zinc-blende GeSi (space group F-43m), C on Ge's site, ordered model, neutral, 1e20 defects/cm³ / r2SCAN + T-matrix and Boltzmann transport (remark: this method missed its lab check; the real, disordered material conducts heat much less well) / lattice thermal conductivity at 300 K with a boundary scattering length of 20 nm: 7.80 W/m-K / lattice thermal conductivity at 300 K with a boundary scattering length of 100 nm: 17.4 W/m-K / lattice thermal conductivity at 300 K with a boundary scattering length of 1000 nm: 39.3 W/m-K
zinc-blende AlAs (space group F-43m), Si on As's site, charge -1, no free-carrier scattering, 1e20 defects/cm³ / HSE06 (partly with r2SCAN force constants) + T-matrix and Boltzmann transport (remark: the same calculation in r2SCAN missed its lab check on dopants that give free carriers; the defect's scattering is probably a little low) / lattice thermal conductivity at 300 K with a boundary scattering length of 20 nm: 8.41 W/m-K / lattice thermal conductivity at 300 K with a boundary scattering length of 100 nm: 21.0 W/m-K / lattice thermal conductivity at 300 K with a boundary scattering length of 1000 nm: 44.3 W/m-K
C (space group Fd-3m, no. 227), interstitial Cu atom, charge +1, no free-carrier scattering / r2SCAN + T-matrix and Boltzmann transport (remark: this method missed its lab check on dopants that give free carriers; may not be converged in the phonon mesh; rough, as a distortion around the defect is nearly unstable) / phononic thermal conductivity at 300 K with 1 × 10¹⁷ defects per cubic centimeter: 2270 W/m-K / κL at 300 K with 1 × 10¹⁸ defects/cm³: 2070 W/m-K / lattice thermal conductivity at 300 K for a defect concentration of 1 × 10¹⁹ cm⁻³: 1200 W/m-K / lattice contribution to the thermal conductivity at 300 K with 1 × 10²⁰ defects per cm³: 282 W/m-K / lattice thermal conductivity at 300 K for a defect concentration of 1 × 10²¹ cm⁻³: 45.8 W/m-K
4H-SiC, Si-site Sb, 4H polytype, hexagonal (h) Si site, charge +1, no free-carrier scattering, 1e20 defects/cm³, averaged over directions / r2SCAN + T-matrix and Boltzmann transport (remark: this method missed its lab check on dopants that give free carriers) / lattice thermal conductivity at 300 K with defect scattering from the mass difference only: 167 W/m-K